crystal & space group & case & functional & theoretical lowest direct bandgap [eV] & lab value \\
\hline
2H-SnS2 & P-3m1 & +2.25% shear strain between [11-20] and [0001] & revTPSS & 1.854 & unstrained SnS2 (CdI2 type (C6), P-3m1): smallest direct gap = 2.88 eV (direct transition, optical absorption) \\
cubic potassium niobium oxide & - & -1.5% equibiaxial strain in (110) & HSE06@PBE & 3.945 & - \\
Zn₂Hg₂S₃Se & No. 156 & - & HSE06+D3(BJ) & 0.795 & - \\
HfZrO4 & P21 & -3.6% biaxial strain in the (001) plane & r2SCAN+rVV10 & 4.565 & - \\